Computed values

Crystal	Space group	Case	Theory	Computed band gap [eV]	expt.
Y6Pd2Li3Ag	I4mm	-	r²SCAN	0.0	-
MgZn3Hg2S5Se	Cm	-	HSE	1.6	-
CoWF$_{6}$	R$\bar{3}$	-	r²SCAN	0.2	-
AgBSe$_{2}$	I$\bar{4}$2d	-	r²SCAN	2.1	-
SrPbCl4	R-3m	2 + 2 superlattice	GGA-PBEsol	3.9	-
MoAlGe	P3212	-	r²SCAN	0.0	-
LiFeF6	R-3	+3.6% shear strain between [0001] and [11-20]	PBEsol0	4.9	-
Ti$_{2}$TaAl$_{5}$	Pmmm	-	HSE	0.0	-
MgCdHg$_{4}$Te$_{6}$	P3m1	-	MS2	0.0	-
ordered In$_{0.6}$Al$_{0.4}$P$_{0.2}$Sb$_{0.8}$	R3m	-	optB88-vdW	0.0	-
HfRhCo4	F-43m	on the lattice of NbRhCo4	r²SCAN	0.0	-
ScGeS	P4/nmm	constrained to the YGeS lattice	HSE	0.0	-
ordered Si$_{0.25}$Ge$_{0.75}$O$_{2}$	P1	-	r²SCAN	4.8	-
Ta$_{3}$Sn	Pm$\bar{3}$n	[111] axis strained uniaxially by -0.5%	HSE	0.0	unstrained Ta3Sn (A15, Pm-3n): band gap 0 eV (a metal, no gap)
CdIn2SiO6	R3	+1.5% biaxial strain in the (0001) plane	r²SCAN	1.9	-
antiperovskite Y$_{3}$TlC	Pm$\bar{3}$m	-	LAK	0.0	-
Sr$_{2}$HgI$_{4}$	R$\bar{3}$m	constrained to the Ca$_{2}$HgI$_{4}$ lattice	optB86b-vdW	3.0	-
YTiIrZn	F$\bar{4}$3m	-	r²SCAN	0.0	-
CdI2-type SiS$_{2}$	P$\bar{3}$m1	applied [11$\bar{2}$0]–[0001] shear of +3.6%	rev-vdW-DF2	1.3	-
SrPt$_{2}$SiAl	I$\bar{4}$m2	constrained to the SrPt$_{2}$GaAl lattice	MS0	0.0	-
CS14	R-3m	at 3 GPa	LDA	1.8	-
orthorhombic NiSi	Pnma	[001] axis strained uniaxially by -3%	HSE	0.0	unstrained NiSi (Pnma): band gap 0 eV (metallic, no gap)
HgN2	C2/m	-	HSE	0.7	-
Cs$_{2}$Mg$_{2}$CuAgSe$_{4}$	C2/m	-	DD-RSH-CAM	4.2	-